Simulation summary

PBEsol on rescaled r2SCAN geometries gives He migration by the interstitial mechanism in CoSi2 in Fm-3m (on the way He takes a site of Co and pushes that atom out) (remark: not checked against measurements) a migration barrier for 3D diffusion without ZPE correction of 2.47 eV and a 3D diffusion barrier with r2SCAN zero-point correction of 2.46 eV.
RPBE on rescaled r2SCAN geometries predicts that S migration by the interstitial mechanism in TaSi2 in P6222 (at rest S takes a site of Si and pushes that atom out) (remark: not checked against measurements; reaching this path from the most stable site may cost more) has a migration barrier for 3D diffusion without ZPE correction of 0.63 eV and a 3D diffusion barrier with r2SCAN zero-point correction of 0.61 eV.
RPBE on rescaled r2SCAN geometries gives Ar migration by the interstitial mechanism in TiAl3 in I4/mmm (at rest Ar takes a site of Al and pushes that atom out) (remark: not checked against measurements; the lowest interstitial has a host atom off its site, which may take a high barrier to reach; in the undisturbed crystal it would dissolve less, bind to vacancies much more strongly and perhaps move faster; reaching this path from the most stable site may cost more) a migration barrier for 3D diffusion without ZPE correction of 1.74 eV and a 3D diffusion barrier with r2SCAN zero-point correction of 1.75 eV.
r2SCAN+rVV10 on rescaled r2SCAN geometries predicts that interstitial phosphorus (P_i) diffusion in vanadium disilicide (VSi2) in P6_222, No. 180 (on the way P takes a site of Si and pushes that atom out) (remark: not checked against measurements; a lower path may have been missed) has a migration barrier for 3D diffusion without ZPE correction of 1.50 eV and a 3D diffusion barrier with r2SCAN zero-point correction of 1.46 eV.
r2SCAN+rVV10 on rescaled r2SCAN geometries gives interstitial hydrogen (H_i) diffusion in niobium diboride (NbB2) in P6/mmm, No. 191 (remark: not checked against measurements; the real crystal is probably full of vacancies, unlike this ideal one) a migration barrier for 3D diffusion without ZPE correction of 1.20 eV and a 3D diffusion barrier with r2SCAN zero-point correction of 1.18 eV.
r2SCAN+rVV10 on rescaled r2SCAN geometries predicts that interstitial phosphorus (P_i) diffusion in rhodium aluminide (RhAl) in Pm-3m, No. 221 (remark: not checked against measurements; the small cell strains the interstitial, raising its energy; the small cell strains the saddle, raising its energy) has a migration barrier for 3D diffusion without ZPE correction of 0.59 eV and a 3D diffusion barrier with r2SCAN zero-point correction of 0.57 eV.